BaCaZnP2 (Cmc21) by Boltzmann equation in r²SCAN+rVV10 => relative coherence contribution to the lattice thermal conductivity at room temperature (BTE, r2SCAN) 4.39 %, ratio of maximum to minimum directional lattice thermal conductivity at room temperature from the Boltzmann transport equation with the r2SCAN functional 1.76, lattice contribution to the thermal conductivity along the least conducting axis at room temperature, calculated by solving the BTE with the r²SCAN functional 2.20 W m-1 K-1, average phonon linewidth-to-frequency ratio at room temperature from the Boltzmann transport equation with r2SCAN 2.08 %, orientation-averaged phonon thermal conductivity at room temperature from r²SCAN Boltzmann transport calculations 2.88 W m-1 K-1, average lattice thermal conductivity at room temperature for a grain size of 50 nm (r2SCAN+rVV10) 1.6 W m-1 K-1
DyPt4In4 (P63/mmc) by r²SCAN => formation enthalpy -0.83 eV/atom
Bi3Te2S (P-3m1) by r²SCAN+rVV10 => mean atomic volume 32.4 Å³/atom
NiAsO3 (P-31m), temperature: 300 by Boltzmann equation in r²SCAN+U (remark: without scattering by spins) => r2SCAN+U BTE lattice thermal conductivity κ_lat at room temperature, averaged over x, y and z 19.08 W m-1 K-1, lowest directional κ_L at room temperature (r2SCAN+U, phonon BTE) 14.74 W m-1 K-1, ratio of κ_ph along the most conductive direction to that along the least conductive (300 K, Boltzmann equation, r²SCAN+U) 1.44